1. Au-Pb compound Au2Pb in Fd-3m: r²SCAN volumetric mass density 15.35 g/cc, energy relative to the most stable decomposition products 14 meV/atom, atomization energy per atom 3.28 eV atom⁻¹, N(EF) 0.18 per eV per atom